When the gas-phase dissociative electron attachment e⁻ + SiF(OSiH3) → Si(OSiH3)⁻ + F is calculated with B2GP-PLYP-D3(BJ)//ωB97X-D3(BJ) (remark: not checked against measurements), the thermochemical threshold energy at 0 K is 5.81 eV. When an O atom (bonded to 4 In; 3.24 Å from the defect) at an O vacancy holding one H (charge -1; as H on metal; the missing O was bonded to 4 In; nearest metals In at 2.2 Å, In at 2.2 Å, In at 2.2 Å, In at 2.3 Å and In at 3.6 Å) in a-In–Ga–Zn–O with cation ratio In:Ga:Zn = 10:1:1 is calculated with LAK on r²SCAN geometries (remark: such values missed their lab check; a learned potential made the glass; it may ionize in a larger cell; metals trap two of the electrons, and in HSE06 such forms are almost never as stable as charge +1), the quadrupole coupling C_Q of ¹⁷O is -0.75 MHz. When the reaction Hf(NEtMe)4 → HfC12H32N4(H)* (in which the surface's O-H bond parts, with what it took from the surface in brackets; Hf(NEtMe)4 = tetrakis(ethylmethylamido)hafnium) at a full inhibitor layer of butylphosphonic acid (bound by BuPO3H2 + OH* → PC4H10O3* + H2O; 3.3 per nm²) on amorphous HfO2 with 6.7 OH per nm² (1.19 nm² cell, gas at 10 Pa) is calculated with transition-state theory on ωB97M-V//r²SCAN+rVV10 (remark: not checked against measurements; an unconfirmed saddle; one patch of a glass that a learned potential made; the product can fall back, so it assumes a further step that takes 1 s; with estimated vibrations), the log10 of the net rate per site in s⁻¹, ignoring competing reactions (150 °C) is -19.0, the log10 of the net rate per site in s⁻¹, ignoring competing reactions (250 °C) is -19.2 and the log10 of the net rate per site in s⁻¹, ignoring competing reactions (350 °C) is -19.4. We ran harmonic transition-state theory on RPBE//rev-vdW-DF2 on the C–N cleavage step CN(ad) → C(ad) + N(ad) on Rh(111) initially covered with 6.0 × 10¹⁴ N atoms per cm² (in-plane cell area 1.01 nm²) (remark: the layer has a lower arrangement that the search missed) and found that its log10 of the forward rate constant in s⁻¹ (200 °C) is -13.1, its log10 of the forward rate constant in s⁻¹ (300 °C) is -8.7 and its log10 of the forward rate constant in s⁻¹ (400 °C) is -5.7. When an F atom (bonded to W; one of 2 alike) of intact adsorbed WF6 on bare TiN(100) (coverage 0.86 per nm²) is calculated with r²SCAN ΔSCF on r²SCAN+rVV10 geometries (remark: not checked against measurements), the core-level F 1s binding-energy shift (relative to F bonded to W in gaseous WF6, after adding the adsorbate-free surface's work function) is -7.08 eV, the initial-state part of the F 1s shift (relative to F bonded to W in gaseous WF6, after adding the adsorbate-free surface's work function) is -4.43 eV and the final-state (screening) part of the F 1s shift (relative to F bonded to W in gaseous WF6, after adding the adsorbate-free surface's work function) is -2.65 eV. When gaseous AlCl(NH3) (name: amminechloroaluminium) is calculated with PBE0-D3(BJ)//ωB97X-D3(BJ) (remark: not checked against measurements; the ion is at best metastable; a dipole-bound anion wouldn't show in this basis), the adiabatic electron affinity (the anion is in loosely held pieces) is 0.00 eV. When S on O's site in bixbyite In2O3 [Ia-3] (net spin 0 μB at charge +4 and 1 μB at charge +3, in a metastable form at charge +4) is calculated with HSE (remark: the same atoms are lower as another defect; one charge is never the lowest (negative U); one vibration describes it poorly; such values missed their lab check), the effective phonon energy (charge +4, along the +4/+3 configuration coordinate) is 44 meV and the effective phonon energy (charge +3, along the +4/+3 configuration coordinate) is 25 meV. When Pt substituting for Ru at an intrinsic stacking fault (ISF) on (111) in cubic Ru [Fm-3m] is calculated with r²SCAN (VASP), the relaxation volume (far from the fault) is 1.6 Å³.